Computed values

Compound	Symmetry	Method	μ0M [T]	Spin polarization at the Fermi level [%]	experiment
Fe2CoGa	P4/mmm	DFT-r2SCAN	1.67	-14	Fe2CoGa (L2_1, Fm-3m): saturation moment per atom 1.27 μB